DFT results

diamond cubic Si, complex formed by substitutional Sb and substitutional Au (Sb$_{\mathrm{Si}}$–Au$_{\mathrm{Si}}$), charge 0, spin 1, about C3v symmetry, nucleus: Si with 4 Si at 2.36 Å, 5.9 Å from the atom with the most spin, mean of 6 alike by r²SCAN on HSE06 geometries (remark: the ground state is unsure; the isotropic part lacks core polarization) → ²⁹Si isotropic hf coupling (A$_{xx}$ + A$_{yy}$ + A$_{zz}$)/3 -13.6 MHz, A$_{dip}$(²⁹Si) (A∥ = A$_{iso}$ + 2A_dip) -2.28 MHz
4H-SiC (P63mc), B on Si's site next to F on C's site, 4H polytype, charge +1, spin 1/2, on the hexagonal site of Si and the quasi-cubic site of C, about C1 symmetry, nucleus: Si with 3 C at 1.84 to 1.85 Å, with the most spin by HSE06 hybrid DFT (remark: this charge is never the stable one; the isotropic part lacks core polarization) → ²⁹Si isotropic hf coupling (A$_{xx}$ + A$_{yy}$ + A$_{zz}$)/3 -267 MHz, A$_{dip}$(²⁹Si) (A∥ = A$_{iso}$ + 2A_dip) -58.5 MHz
beta-Si$_{3}$N$_{4}$, Nb dopant on a Si site (Nb$_{\mathrm{Si}}$), charge 0, spin 1/2, about Cs symmetry, nucleus: Si with 4 N at 1.69 to 1.77 Å, 2.97 Å from the atom with the most spin by r²SCAN on HSE06 geometries (remark: the isotropic part lacks core polarization) → ²⁹Si isotropic hf coupling (A$_{xx}$ + A$_{yy}$ + A$_{zz}$)/3 -44.8 MHz, A$_{dip}$(²⁹Si) (A∥ = A$_{iso}$ + 2A_dip) -1.53 MHz
zinc-blende SiGe, Y dopant on a Si site (Y$_{\mathrm{Si}}$), an ordered alloy, charge 0, spin 1/2, about Cs symmetry, nucleus: Si with 4 Ge at 2.37 to 2.42 Å, 2.37 Å from the atom with the most spin, mean of 2 alike by HSE06 hybrid DFT (remark: sensitive to the k-mesh; the isotropic part lacks core polarization) → ²⁹Si isotropic hf coupling (A$_{xx}$ + A$_{yy}$ + A$_{zz}$)/3 -17.0 MHz, A$_{dip}$(²⁹Si) (A∥ = A$_{iso}$ + 2A_dip) -2.46 MHz
low quartz (SiO$_{2}$), complex formed by a missing Si atom and a S dopant on an O site (v$_{\mathrm{Si}}$–S$_{\mathrm{O}}$), charge +1, spin 1/2, about C1 symmetry, nucleus: Si with 4 O at 1.58 to 1.82 Å, part of the defect, 5.61 Å from the atom with the most spin by PBEsol on HSE06 geometries (remark: this charge is never the stable one; the isotropic part lacks core polarization) → ²⁹Si isotropic hf coupling (A$_{xx}$ + A$_{yy}$ + A$_{zz}$)/3 -0.01 MHz, A$_{dip}$(²⁹Si) (A∥ = A$_{iso}$ + 2A_dip) -0.10 MHz